Calculated properties

| Crystal | Space group | measured | Theory | Remark | Enthalpy of formation [eV atom⁻¹] |
|---|---|---|---|---|---|
| NaCl-type yttrium monotelluride | - | - | revPBE | - | -1.30 |
| TaW2MoP4 | Amm2 | - | PW91 | doubtful: it includes the strain energy of another functional's geometry | -0.61 |
| Hf3Zr2O10 | I4/mmm | - | MACE-MPA-0 (machine-learned potential) | - | -3.58 |
| beta-platinum dioxide | - | PtO2 (phase not stated): formation enthalpy -133.98 kJ/mol (298 K) | SevenNet-l3i5 (machine-learned potential) | - | -0.45 |